Calculated properties

CdZn3SeS3 (Amm2) was studied in r2SCAN+SOC, where its electron effective mass m* equals 0.17 m0.
Au5Ag (P-6m2) was studied in HSE06, where its cell volume per atom equals 17.6 A^3/atom.
Within r2SCAN, Ba1 Cu1 Pt1 (P-6m2, No. 187) (in the BaPtZn lattice) is found to have a resistivity–mean free path product in the basal plane of 15.65 10⁻¹⁶ Ω m² and a ρλ figure of merit for c-axis transport of 58.53 10⁻¹⁶ Ω m².
K1 Na2 Sc3 Se6 (Cm, No. 8) was studied in PBEsol, where its bulk modulus B_0 equals 45 GPa.
As1 Ba1 Ru1 (P4/nmm, No. 129) (-2% isotropic strain within the (001) plane) was studied in r2SCAN (remark: without LO-TO splitting), where its highest optical phonon frequency at Γ equals 274 cm-1.
Zr2InC MAX phase was studied in MS2, where its density of states N(E) averaged over approximately E_F ± 0.2 eV equals 0.271 states/eV per atom.
Cd1 K2 S1 Te2 Zn1 (Cm, No. 8) was studied in r2SCAN, where its electron effective mass m* equals 0.34 m0.
Lu1 Rb2 S4 Sc1 (P-3m1, No. 164) was studied in PET-MAD-S 1.6 (machine-learned potential), where its bulk modulus B_0 equals 50 GPa.